Calculated properties

formula & symmetry & functional & ΔEf [eV atom⁻¹] \\
\hline
NaCaGeBr5 & C2/c & r2SCAN+rVV10 & -1.4 \\
tetragonal Mn2Pt9Sn & P4/mmm, no. 123 & r2SCAN & -0.5 \\
Nb18P3O50 & P1 & r2SCAN & -2.8 \\
BaCu4P2 & Cmmm & r2SCAN & -0.5 \\
cubic Fr2NaDyBr6 & Fm-3m, no. 225 & r2SCAN+rVV10 & -2.1 \\
SrAg6Sn6 & Immm & r2SCAN & -0.1 \\
orthorhombic Na3IO4 & Pmn2_1, no. 31 & r2SCAN & -1.3 \\
LaZr2Rh2 & I4/mmm & r2SCAN & -0.7 \\
trigonal BaPbHgCl6 & P-31c, no. 163 & r2SCAN+rVV10 & -1.7 \\
Bi2Te & P-3m1 & r2SCAN+rVV10 & -0.2 \\
monoclinic Pr2NF3 & C2/m, no. 12 & r2SCAN & -3.5 \\
monoclinic MnAl2Br2Cl6 & C2/m, no. 12 & r2SCAN+U+rVV10 & -1.6 \\
monoclinic LaCu2In2 & C2/m, no. 12 & r2SCAN & -0.4 \\
orthorhombic Nb6VAu & Cmmm, no. 65 & r2SCAN & 0.0 \\
orthorhombic Y3WC3 & Cmcm, no. 63 & r2SCAN & -0.5 \\
InGaWO6 & P-31c & r2SCAN & -2.1 \\